{"compound": "diamond cubic elemental silicon", "system": "pair made of a substitutional germanium impurity and a substitutional zinc impurity, charge -1, spin 1/2, about Cs symmetry, nucleus: Si with 4 Si at 2.35 to 2.36 Å, 5.97 Å from the atom with the most spin", "method": "DD-PBE0 on HSE06 geometries", "remark": "sensitive to the k-mesh", "site spin magnetisation (Voronoi-cell integration) [electrons]": 0.024}
{"compound": "4H-carborundum", "system": "pair made of an aluminum substitutional on silicon and the carbon self-interstitial, 4H polytype, charge 0, spin 1/2, on the quasi-cubic site of Si, about Cs symmetry, nucleus: Si with 5 C at 1.84 to 1.98 Å, 1.98 Å from the atom with the most spin", "method": "r²SCAN on HSE06 geometries", "site spin magnetisation (Voronoi-cell integration) [electrons]": 0.043}